Computed values

DFT-r2SCAN predicts that the titanium tantalum niobium nitride TiTaNbN3 in P3m1, No. 156 (remark: doubtful: it includes the strain energy of another functional's geometry) has an E_form of -1.39 eV/atom.

r2SCAN+SOC predicts that the rubidium thallium telluride RbTlTe2 in P6_3/mmc, No. 194 has an E_form of -0.50 eV/atom.